Computed values

| formula | space group | theory | remark | result |
|---|---|---|---|---|
| tetragonal Ag<sub>2</sub>CdSnTe<sub>4</sub> | I-42m, tetragonal | PET-OMat-S (machine-learned potential) | - | single-crystal elastic constant C44 17.67 GPa; Poisson's ratio ν<sub>H</sub> in the Hill approximation 0.353; longitudinal sound speed in the polycrystalline material 3.012 km s⁻¹; v<sub>t</sub> (polycrystal) 1.434 km s⁻¹; elastic Debye temperature θ<sub>D</sub> 146.9 K |
| hexagonal SrGa<sub>2</sub>As<sub>2</sub> | P6<sub>3</sub>/mmc, hexagonal | DFT-PBEsol | - | single-crystal elastic constant C44 40.21 GPa; Poisson's ratio ν<sub>H</sub> in the Hill approximation 0.221; longitudinal sound speed in the polycrystalline material 4.583 km s⁻¹; v<sub>t</sub> (polycrystal) 2.744 km s⁻¹; elastic Debye temperature θ<sub>D</sub> 313.2 K |
| tetragonal YIrInGa<sub>4</sub> | P4/mmm, tetragonal | SevenNet-l3i5 (machine-learned potential) | - | single-crystal elastic constant C44 23.92 GPa; Poisson's ratio ν<sub>H</sub> in the Hill approximation 0.374; longitudinal sound speed in the polycrystalline material 3.964 km s⁻¹; v<sub>t</sub> (polycrystal) 1.780 km s⁻¹; elastic Debye temperature θ<sub>D</sub> 222.6 K |
| rhombohedral Pb<sub>3</sub>GeSe<sub>4</sub> | R-3m, rhombohedral | GFN1-xTB (tight binding) | - | single-crystal elastic constant C44 96.69 GPa; Poisson's ratio ν<sub>H</sub> in the Hill approximation 0.299; longitudinal sound speed in the polycrystalline material 4.258 km s⁻¹; v<sub>t</sub> (polycrystal) 2.279 km s⁻¹; elastic Debye temperature θ<sub>D</sub> 261.9 K |
| trigonal RbCrS<sub>2</sub>O<sub>8</sub> | P-3, trigonal | MACE-MPA-0 (machine-learned potential) | - | single-crystal elastic constant C44 19.26 GPa; Poisson's ratio ν<sub>H</sub> in the Hill approximation 0.178; longitudinal sound speed in the polycrystalline material 4.566 km s⁻¹; v<sub>t</sub> (polycrystal) 2.859 km s⁻¹; elastic Debye temperature θ<sub>D</sub> 381.9 K |
| AuZn2Pd | P4/mmm | PET-MAD-S 1.6 (machine-learned potential) | doubtful: it relaxed to a cell whose proportions differ from the given one's by over 8% | single-crystal elastic constant C44 53.71 GPa; Poisson's ratio ν<sub>H</sub> in the Hill approximation 0.418 |
| tetragonal PtCu<sub>2</sub>Al<sub>3</sub> | P4/mmm, tetragonal | SevenNet-0 (machine-learned potential) | - | single-crystal elastic constant C44 36.08 GPa; Poisson's ratio ν<sub>H</sub> in the Hill approximation 0.424 |
| tetragonal Pd<sub>9</sub>Ni<sub>2</sub>Te | P4/mmm, tetragonal | MACE-MPA-0 (machine-learned potential) | - | single-crystal elastic constant C44 60.16 GPa; Poisson's ratio ν<sub>H</sub> in the Hill approximation 0.365; longitudinal sound speed in the polycrystalline material 4.306 km s⁻¹; v<sub>t</sub> (polycrystal) 1.986 km s⁻¹; elastic Debye temperature θ<sub>D</sub> 268.7 K |
| tetragonal PtPd<sub>6</sub>Au | P4/mmm, tetragonal | EAM (force field) | - | single-crystal elastic constant C44 68.93 GPa; Poisson's ratio ν<sub>H</sub> in the Hill approximation 0.379 |
| trigonal Sr<sub>2</sub>CN<sub>2</sub>H<sub>2</sub> | P-3m1, trigonal | PET-MAD-S 1.6 (machine-learned potential) | - | single-crystal elastic constant C44 10.52 GPa; Poisson's ratio ν<sub>H</sub> in the Hill approximation 0.323; longitudinal sound speed in the polycrystalline material 4.894 km s⁻¹; v<sub>t</sub> (polycrystal) 2.502 km s⁻¹; elastic Debye temperature θ<sub>D</sub> 325.5 K |
| tetragonal Ag<sub>8</sub>Ge | I4/mmm, tetragonal | GFN1-xTB (tight binding) | - | single-crystal elastic constant C44 29.24 GPa; Poisson's ratio ν<sub>H</sub> in the Hill approximation 0.426; longitudinal sound speed in the polycrystalline material 3.749 km s⁻¹; v<sub>t</sub> (polycrystal) 1.343 km s⁻¹; elastic Debye temperature θ<sub>D</sub> 171.4 K |
| PbVNO2 | P4/mmm | CHGNet 0.3.0 (machine-learned potential) | - | single-crystal elastic constant C44 72.12 GPa; Poisson's ratio ν<sub>H</sub> in the Hill approximation 0.310; longitudinal sound speed in the polycrystalline material 5.527 km s⁻¹; v<sub>t</sub> (polycrystal) 2.900 km s⁻¹; elastic Debye temperature θ<sub>D</sub> 422.1 K |
| tetragonal Pb<sub>4</sub>CdSeTe<sub>4</sub> | I4/mmm, tetragonal | SevenNet-l3i5 (machine-learned potential) | - | single-crystal elastic constant C44 9.60 GPa; Poisson's ratio ν<sub>H</sub> in the Hill approximation 0.256; longitudinal sound speed in the polycrystalline material 2.737 km s⁻¹; v<sub>t</sub> (polycrystal) 1.568 km s⁻¹; elastic Debye temperature θ<sub>D</sub> 160.7 K |
| tetragonal Ti<sub>5</sub>Co<sub>4</sub>Al | P4/mmm, tetragonal | EAM (force field) | doubtful: it relaxed to a cell whose proportions differ from the given one's by over 8% | single-crystal elastic constant C44 70.73 GPa; Poisson's ratio ν<sub>H</sub> in the Hill approximation 0.352; longitudinal sound speed in the polycrystalline material 5.506 km s⁻¹; v<sub>t</sub> (polycrystal) 2.627 km s⁻¹; elastic Debye temperature θ<sub>D</sub> 358.3 K |
| tetragonal Ir<sub>7</sub>Al | I4/mmm, tetragonal | SevenNet-l3i5 (machine-learned potential) | - | single-crystal elastic constant C44 142.8 GPa; Poisson's ratio ν<sub>H</sub> in the Hill approximation 0.355; longitudinal sound speed in the polycrystalline material 4.972 km s⁻¹; v<sub>t</sub> (polycrystal) 2.356 km s⁻¹; elastic Debye temperature θ<sub>D</sub> 324.3 K |
| trigonal Mg<sub>3</sub>Zn<sub>3</sub>S<sub>4</sub>Se<sub>2</sub> | P3m1, trigonal | PET-MAD-S 1.6 (machine-learned potential) | - | single-crystal elastic constant C44 18.56 GPa; Poisson's ratio ν<sub>H</sub> in the Hill approximation 0.328; longitudinal sound speed in the polycrystalline material 5.167 km s⁻¹; v<sub>t</sub> (polycrystal) 2.616 km s⁻¹; elastic Debye temperature θ<sub>D</sub> 310.4 K |
| hexagonal GdCuGe | P6<sub>3</sub>/mmc, hexagonal | PET-OMat-S (machine-learned potential) | - | single-crystal elastic constant C44 54.87 GPa; Poisson's ratio ν<sub>H</sub> in the Hill approximation 0.237; longitudinal sound speed in the polycrystalline material 4.259 km s⁻¹; v<sub>t</sub> (polycrystal) 2.500 km s⁻¹; elastic Debye temperature θ<sub>D</sub> 305.2 K |
| hexagonal AuCuFe<sub>2</sub>O<sub>4</sub> | P-6m2, hexagonal | SevenNet-l3i5 (machine-learned potential) | - | single-crystal elastic constant C44 21.84 GPa; Poisson's ratio ν<sub>H</sub> in the Hill approximation 0.371; longitudinal sound speed in the polycrystalline material 5.086 km s⁻¹; v<sub>t</sub> (polycrystal) 2.300 km s⁻¹; elastic Debye temperature θ<sub>D</sub> 334.3 K |
| TaMoNi12Ga2 | I4/mmm | MACE-MPA-0 (machine-learned potential) | - | single-crystal elastic constant C44 125.1 GPa; Poisson's ratio ν<sub>H</sub> in the Hill approximation 0.296; longitudinal sound speed in the polycrystalline material 5.754 km s⁻¹; v<sub>t</sub> (polycrystal) 3.095 km s⁻¹; elastic Debye temperature θ<sub>D</sub> 452.6 K |
| rhombohedral NaErTe<sub>2</sub> | R-3m, rhombohedral | DFT (r2SCAN) | - | single-crystal elastic constant C44 18.48 GPa; largest on-site spin moment 2.943 μB; Poisson's ratio ν<sub>H</sub> in the Hill approximation 0.240; longitudinal sound speed in the polycrystalline material 3.154 km s⁻¹; v<sub>t</sub> (polycrystal) 1.845 km s⁻¹; elastic Debye temperature θ<sub>D</sub> 193.2 K |
| hexagonal CsTiI<sub>3</sub> | P6<sub>3</sub>/mmc, hexagonal | MACE-MPA-0 (machine-learned potential) | - | single-crystal elastic constant C44 6.73 GPa; Poisson's ratio ν<sub>H</sub> in the Hill approximation 0.303; longitudinal sound speed in the polycrystalline material 2.293 km s⁻¹; v<sub>t</sub> (polycrystal) 1.219 km s⁻¹; elastic Debye temperature θ<sub>D</sub> 117.3 K |
| hexagonal Mo<sub>2</sub>Ir<sub>3</sub>Co<sub>3</sub> | P-6m2, hexagonal | PET-OMat-S (machine-learned potential) | - | single-crystal elastic constant C44 126.0 GPa; Poisson's ratio ν<sub>H</sub> in the Hill approximation 0.274; longitudinal sound speed in the polycrystalline material 5.615 km s⁻¹; v<sub>t</sub> (polycrystal) 3.135 km s⁻¹; elastic Debye temperature θ<sub>D</sub> 438.5 K |
| trigonal Hg<sub>4</sub>SSe<sub>3</sub> | P3m1, trigonal | DFT-PBEsol | - | single-crystal elastic constant C44 11.97 GPa; Poisson's ratio ν<sub>H</sub> in the Hill approximation 0.377; longitudinal sound speed in the polycrystalline material 3.009 km s⁻¹; v<sub>t</sub> (polycrystal) 1.339 km s⁻¹; elastic Debye temperature θ<sub>D</sub> 147.8 K |
| tetragonal Ca<sub>2</sub>MgPt<sub>4</sub>Al<sub>3</sub> | P-4m2, tetragonal | MACE-MPA-0 (machine-learned potential) | - | single-crystal elastic constant C44 28.97 GPa; Poisson's ratio ν<sub>H</sub> in the Hill approximation 0.377; longitudinal sound speed in the polycrystalline material 3.732 km s⁻¹; v<sub>t</sub> (polycrystal) 1.660 km s⁻¹; elastic Debye temperature θ<sub>D</sub> 207.3 K |